First-principles data

| Compound | System | Functional | Remark | Result |
|---|---|---|---|---|
| TS of the ligand exchange SiH(CH3)3(g) + Si2H6(g) → SiH2(CH3)2(g) + CH3SiH2SiH3(g) | along the singlet reaction coordinate | ωB97X-D3(BJ) | - | imaginary-mode wavenumber (magnitude) 455 1/cm; length of the additional Si–Si bond between the two reactants 2.59 angstrom; bond order from Mayer analysis of the extra Si···Si contact between the two reacting species 0.33; Hirshfeld charge of the first reactant fragment 0.12 e |
| transition state of the gas-phase reaction CoCp(CO) + SiF(OH)(OSiH3)2 → CoH(OSiF(OSiH3)2)Cp(CO) | singlet path; second reactant: a molecular model of a silanol beside a fluoride; surface modeled: silica | ωB97X-D3(BJ) | - | imaginary-mode wavenumber (magnitude) 1242 1/cm; Hirshfeld charge of the first reactant fragment 0.23 e |
| the transition state of the gas-phase oxygen transfer MoOF4 + CO → MoF4 + CO2 | singlet path | ωB97X-D3(BJ) | spin-contaminated | imaginary-mode wavenumber (magnitude) 772 1/cm; length of the additional Mo-C bond between the two reactants 2.99 angstrom; Mayer bond index of the additional Mo–C bond joining the two reactants 0.15; Hirshfeld charge of the first reactant fragment -0.10 e; magnitude of the net spin population on the first reactant's atoms 0.50 |
| TS of the ligand exchange ScBr3(g) + SiH2Cl2(g) → ScBr2Cl(g) + SiH2BrCl(g) | along the singlet reaction coordinate | ωB97X-D3(BJ) | - | imaginary-mode wavenumber (magnitude) 163 1/cm; Hirshfeld charge of the first reactant fragment -0.06 e |
| the transition state of the gas-phase abstraction NbCl5 + H → NbCl4 + HCl | doublet path | ωB97X-D3(BJ) | - | imaginary-mode wavenumber (magnitude) 1016 1/cm; Hirshfeld charge of the first reactant fragment -0.02 e; net unpaired spin population on the atoms from the first reactant 0.31 |
| the transition state of the gas-phase oxidative addition Ru(chd)(CO)2 + H2O → RuH(chd)(OH)(CO)2 | singlet path; chd: 1,3-cyclohexadiene | ωB97X-D3(BJ) | - | imaginary-mode wavenumber (magnitude) 1087 1/cm; Hirshfeld charge of the first reactant fragment 0.23 e |
| first-order saddle point on the gas-phase protolysis pathway from Ga(C2H5)3 + CH3OH to Ga(C2H5)2(CH3O) + C2H6 | along the singlet reaction coordinate | ωB97X-D3(BJ) | - | imaginary-mode wavenumber (magnitude) 1379 1/cm; length of the additional Ga-H bond between the two reactants 1.85 angstrom; Mayer bond index of the additional Ga–H bond joining the two reactants 0.12; Hirshfeld charge of the first reactant fragment 0.05 e |
| transition state of the gas-phase oxidative addition WCp2 + SiH4 → WH(SiH3)Cp2 | triplet channel | ωB97X-D3(BJ) | - | imaginary-mode wavenumber (magnitude) 111 1/cm; Hirshfeld charge of the first reactant fragment 0.18 e; net unpaired spin population on the atoms from the first reactant 1.80 |
| transition state of the gas-phase silylation Ir(MeCp)(cod) + SiH4 → Ir(SiH3)(cod) + MeCpH | singlet path, step 1 of 2; MeCpH: 1-methylcyclopentadiene, cod: 1,5-cyclooctadiene | ωB97X-D3(BJ) | - | imaginary-mode wavenumber (magnitude) 171 1/cm; Hirshfeld charge of the first reactant fragment 0.03 e |
| the transition state of the gas-phase abstraction Ru(C2H5)Cp(CO)2 + H → Ru(CH3CH)Cp(CO)2 + H2 | doublet path | ωB97X-D3(BJ) | - | imaginary-mode wavenumber (magnitude) 1252 1/cm; Hirshfeld charge of the first reactant fragment 0.06 e; net unpaired spin population on the atoms from the first reactant 0.57 |
| transition state of the gas-phase abstraction Ir(EtCp)(cod) + CH3 → Ir(cyclo[C(CH2CH2)CHCHCHCH])(cod) + CH4 | doublet path; cod: 1,5-cyclooctadiene | ωB97X-D3(BJ) | - | imaginary-mode wavenumber (magnitude) 1847 1/cm; Hirshfeld charge of the first reactant fragment 0.03 e; net unpaired spin population on the atoms from the first reactant 0.51 |
| the transition state of the gas-phase reaction HCl + Si(OCH3)(OSiH3)3 → CH3OH + SiCl(OSiH3)3 | singlet path; second reactant: a molecular model of a methoxy group; surface modeled: silica | ωB97X-D3(BJ) | - | imaginary-mode wavenumber (magnitude) 52 1/cm; Hirshfeld charge of the first reactant fragment -0.02 e |